First-principles data

1. InGaZnO4 in P2/m, No. 10, complex formed by an O-site vacancy and a substitutional N impurity at the O site, Ga and Zn ordered in rows, charge 0, spin 1/2, on the O site with 2 Ga and 2 Zn at a mean 1.99 Å and the O site with 2 Ga and 2 Zn at a mean 2.03 Å, about C1 symmetry, nucleus: In with 6 O at 2.14 to 2.22 Å, 3.6 Å from the atom with the most spin: DD-PBE0 on HSE06 geometries (remark: this charge is never the stable one; the sign means little, as η is near 1) quadrupolar coupling constant CQ of ¹¹⁵In 152 MHz
2. bixbyite In2O3 in Ia-3, interstitial O, charge -1, spin 1/2, about C1 symmetry, nucleus: In with 7 O at 2.18 to 2.43 Å, 2.43 Å from the atom with the most spin: PBEsol on HSE06 geometries (remark: this charge is never the stable one) quadrupolar coupling constant CQ of ¹¹⁵In 117 MHz, local spin population from Voronoi analysis -0.003 electrons